{"formula": "gaseous Co(OSi(OH)3)Cp", "xc": "PW6B95-D3(BJ)//ωB97X-D3(BJ)", "energy of the doublet relative to the quartet [kJ/mol]": 30.6}
{"formula": "monoclinic ZrO2, space group P21/c", "case": "in-plane cell vectors of the polar phase's (101) plane scaled by -2% biaxial strain, own orientation of lowest energy", "xc": "PBEsol", "remark": "not checked against measurements; the monoclinic phase is strongly distorted", "energy relative to the polar Pca21 film [meV per formula unit]": 23.2}